ferroelectric orthorhombic hafnia, Al_Hf–N_O center, charge +3, spin 1/2, on the O site with 3 Hf at a mean 2.10 Å, about C1 symmetry, nucleus: Hf with 7 O at 2.09 to 2.25 Å, 3.17 Å from the atom with the most spin | HSE06 (remark: the electron may be partly the host's own; the isotropic part lacks core polarization) | isotropic ¹⁷⁷Hf hyperfine coupling a 12.6 MHz | axial ¹⁷⁷Hf hyperfine coupling b (A∥ = a + 2b) 1.30 MHz